Calculated properties

rev-vdW-DF2 gives the reaction SiClOCH(CH3)2* → SiOCH(CH3)2* + Cl* on Si-terminated C49-TiSi2(021) (axes a < c < b) (remark: this method missed its lab check; the surface itself rearranges; the barrier may be too low, as DFT didn't follow the whole path) an activation barrier from the adsorbed reactant of 0.26 eV.